monoclinic Au₃Ta₆N₂ in C2/m; r²SCAN; E_f -0.55 eV atom⁻¹
Ag2In6Ga2As7Te3 in C2; r²SCAN; E_f -0.32 eV atom⁻¹
monoclinic GaCuBa in C2/m; r²SCAN; E_f -0.31 eV atom⁻¹
Li4TiSe4 in Pnma; r2SCAN+rVV10; E_f -1.36 eV atom⁻¹
rhombohedral SnPt₃Rh₆ in R3̄m; r²SCAN; E_f -0.11 eV atom⁻¹
Hg2CdZnS4 in P-4m2; r²SCAN; E_f -0.54 eV atom⁻¹
tetragonal Ba₃SiTe₅ in I4/mcm; r²SCAN; E_f -1.42 eV atom⁻¹
Ba2Ca2MgSi2N6 in C2/c; r²SCAN; E_f -1.22 eV atom⁻¹
monoclinic Ti₆Cs₂O₆N₃ in P2₁/c; r²SCAN; E_f -2.52 eV atom⁻¹
hexagonal CuBaGe in P6₃/mmc; r²SCAN; E_f -0.41 eV atom⁻¹
orthorhombic InMg₄AsTe₄ in Cmc2₁; HSE; E_f -0.87 eV atom⁻¹
orthorhombic Ga₂Ba₂O₅ in Imma; r2SCAN+U; E_f -2.55 eV atom⁻¹
orthorhombic phosphorus nitride imide in P2₁2₁2₁; r²SCAN; E_f -0.48 eV atom⁻¹
K5LiIn2NHS5 in Cc; r2SCAN+rVV10; E_f -1.06 eV atom⁻¹
tetragonal In₂LiAsTeSe in P4̄m2; r2SCAN+rVV10; E_f -0.70 eV atom⁻¹
LaBiO3 in C2/m; r2SCAN+U; E_f -2.60 eV atom⁻¹